Calculations on PdLaGeO (P4/nmm, #129) with r2SCAN yield a magnetic moment of 0.00 μB/atom.

Calculations on TiDy10Si9O34(001) surface (Cm, #8) with r2SCAN (remark: may be polar) yield a surface energy of 1.55 J/m2.

With r2SCAN, we obtain for IrV2B2 (Pnnm, #58) a volume of 10.1 Å³/atom.

Calculations on Al4Cd2S7 (Fmm2, #42) with r2SCAN+rVV10 yield a shear modulus of 23 GPa and a Young's modulus of 59 GPa.